First-principles data

Zn$_{8}$S$_{5}$Se$_{2}$Te (space group P3m1), under biaxial strain of +1.5% in the (0001) plane; DFT (r2SCAN); out-of-plane strain ε$_{⊥}$ for the (0001) orientation: -0.880 %
Pd$_{2}$GaPb$_{3}$ (space group Fmm2); optB88-vdW; electronic DOS in a window of about ±0.2 eV centered on the Fermi energy: 0.415 states/eV per atom
BaPbScTiO$_{6}$ (space group F$\bar{4}$3m); hybrid DFT (HSE06); calculated energy band gap: 0.00 eV
Cd2ZnSSe2 (space group Cmc21); r2SCAN50; calculated energy band gap: 4.50 eV